Sr3AlN3 (space group P21/c)
functional: r2SCAN
hole effective mass perpendicular to the bc plane: 1.9 m_e
hole eff. mass (b direction): 3.8 m_e
effective hole mass along the crystallographic c axis: 5.7 m_e

monoclinic Sr3Au8Al3 (space group C2/m, monoclinic)
functional: r2SCAN
volume-normalised absorption cross-section of a small spherical particle in water over 400–700 nm: 25 μm²/μm³
volume-normalised absorption cross-section of a small spherical particle in water over 700–1350 nm: 4.7 μm²/μm³

tetragonal La2AgAu4Ge3 (space group P-4m2, tetragonal)
functional: r2SCAN
mean imaginary dielectric constant ε₂ due to interband transitions at wavelengths of 800 to 2500 nm: 31

YSc3Pd8Sn4 (space group R-3m)
functional: r2SCAN
yttrium 4d occupation number per atom: 2.0
occupied Y 4d band centre relative to EF: -2.77 eV
scandium 3d occupation number per atom: 1.7
occupied Sc 3d band centre relative to EF: -2.65 eV
palladium 4d occupation number per atom: 9.3
occupied Pd 4d band centre relative to EF: -3.44 eV

rhombohedral Sc4Ir2PdZn (space group R-3m, rhombohedral)
functional: r2SCAN
shear modulus G: 49.5 GPa
Young's modulus of elasticity: 133 GPa
Poisson's ratio: 0.34
crystal density: 8.86 g cm⁻³
bulk modulus −V(∂P/∂V): 138 GPa
universal anisotropy: 0.40

tetragonal MgHf2In (space group P4/mmm, tetragonal)
functional: r2SCAN
cell volume per atom: 21.2 A^3/atom

trigonal MnIrBr6 (space group P-31m, trigonal)
functional: r2SCAN+U+rVV10
size of the spin moment per manganese atom with spin-orbit interaction included: 4.38 Bohr magnetons
size of the spin moment per iridium atom with spin-orbit interaction included: 0.29 Bohr magnetons
total spin moment (SOC included): 4.11 μB per formula unit

orthorhombic CaFeNb2N4 (space group Cmcm, orthorhombic)
functional: r2SCAN
nearest-neighbour bond length d(Fe–N): 1.89 Å
nearest-neighbour bond length d(Nb–N): 2.02 Å
nearest-neighbour bond length d(Ca–N): 2.37 Å